DFT results

- rhombohedral LuBiC3N6 (R3): MACE-MPA-0 (machine-learned potential) bulk modulus B 79 GPa